Computed values

Task: estimate the HSE06 result for a neutral O interstitial in Ti5Ge3N (space group P63/mcm) (36-atom cell, from the pure elements) (remark: doubtful: it includes the strain energy of another functional's geometry).
Answer: defect formation energy -1.36 eV

Q: What does r²SCAN give for a neutral Te vacancy (5-fold site) in YTe2 (space group P4/nmm) (24-atom cell, Y-rich)?
A: The defect formation energy is 1.44 eV.

Q: What does PBEsol give for Hᵢ⁰ in GaInScN₃ (space group #12) (24-atom simulation cell, with respect to the elemental phases)?
A: The defect formation energy is 1.58 eV.

Task: estimate the PBEsol result for Hᵢ⁰ in InCu₆Ag (space group #187) (24-atom simulation cell, with respect to the elemental phases).
Answer: defect formation energy 0.18 eV

Q: What does MACE-MPA-0 (machine-learned potential) give for Zn_Nb⁰ (site 2 of 5) in ZnWNb₁₄ (space group #123) (32-atom simulation cell, with respect to the elemental phases)?
A: The defect formation energy is -0.10 eV.

Task: estimate the PBEsol result for Vac_B⁰ in RuCaB (space group #129) (24-atom simulation cell, with respect to the elemental phases).
Answer: defect formation energy 2.69 eV

Q: What does PBEsol give for Ti_Al⁰ (site 2 of 3) in Al₅CuTi₆ (space group #65) (36-atom simulation cell, with respect to the elemental phases)?
A: The defect formation energy is 1.16 eV.

Task: estimate the r2SCAN+SOC result for Vac_Ge⁰ (site 5 of 8) in ordered Ge₀.₈Si₀.₂ (space group #8) (Ge-rich environment, 50 atoms per supercell) (remark: doubtful: it includes the strain energy of another functional's geometry).
Answer: defect formation energy 3.27 eV

Q: What does optB86b-vdW give for Srᵢ⁰ in ScSrSb (space group #129) (24-atom simulation cell, with respect to the elemental phases) (remark: doubtful: it includes the strain energy of another functional's geometry)?
A: The defect formation energy is 2.78 eV.

Q: What does SevenNet-0 (machine-learned potential) give for a neutral Pd vacancy in SrPd3CuB (space group P6/mmm) (36-atom cell, from the pure elements)?
A: The defect formation energy is 1.76 eV.

Q: What does PBEsol give for Vac_K⁰ in potassium fluorogermanate (space group #164) (27-atom simulation cell, with respect to the elemental phases)?
A: The defect formation energy is 7.06 eV.

Task: estimate the HSE06 result for a neutral Mg-on-Pd antisite (5-fold site) in Sr2MgPd3Ge4 (space group P-4m2) (30-atom cell, from the pure elements) (remark: doubtful: it includes the strain energy of another functional's geometry).
Answer: defect formation energy 1.33 eV

Task: estimate the PET-OMat-S (machine-learned potential) result for W_Ir⁰ (site 1 of 3) in Ir₃Ru₃W₂ (space group #6) (32-atom simulation cell, with respect to the elemental phases).
Answer: defect formation energy 1.22 eV

Task: estimate the MACE-MPA-0 (machine-learned potential) result for Cᵢ⁰ in Al₈CoSc₂ (space group #123) (33-atom simulation cell, with respect to the elemental phases).
Answer: defect formation energy 0.45 eV

Task: estimate the SevenNet-0 (machine-learned potential) result for a neutral Na vacancy in Na2RuF6 (space group P-31m) (27-atom cell, from the pure elements).
Answer: defect formation energy 3.52 eV

Task: estimate the rMS-RPBEl result for Vac_Au⁰ in AuPd₂RhMg₄ (space group #166) (32-atom simulation cell, with respect to the elemental phases) (remark: doubtful: it includes the strain energy of another functional's geometry).
Answer: defect formation energy 1.42 eV